According to r2SCAN+rVV10, NbMnFe2Sn8 (P422) has a net magnetization of 0.59 μ_B/atom.
At the DFT-r2SCAN level, NaTi7N8 (Fm-3m) shows a net magnetization of 0.00 μ_B/atom.
At the DFT-HSE06 level, calcium pyroantimonate (Ca2Sb2O7) (Imma) shows a net magnetization of 0.00 μ_B/atom.
At the DFT-r2SCAN level, Hf3Zn2N (Fd-3m) (remark: the magnetic order is undecided) shows a net magnetization of 0.12 μ_B/atom.
At the DFT-r2SCAN level, CoMoN2 (P63/mmc) (remark: the magnetic order is undecided) shows a net magnetization of 0.00 μ_B/atom.
According to DFT-r2SCAN, Ca7Al4Ge6 (C2/m) has a net magnetization of 0.00 μ_B/atom.
According to r2SCAN+rVV10, BeWO4N2 (P63mc) has a net magnetization of 0.00 μ_B/atom.
According to r2SCAN+rVV10, Na8Au2Te5Cl30 (P-1) has a net magnetization of 0.00 μ_B/atom.
According to DFT-r2SCAN, Hf3ZrSi2 (Cmmm) has a net magnetization of 0.00 μ_B/atom.
According to DFT-r2SCAN, La6Nd2O10NF (P2/m) (remark: 4f moments left out) has a net magnetization of 0.00 μ_B/atom.
According to DFT-r2SCAN, Sc7Ge2B10Bi (P3m1) has a net magnetization of 0.00 μ_B/atom.
According to DFT-r2SCAN, Ca8Ga15AlO32 (Pm) has a net magnetization of 0.00 μ_B/atom.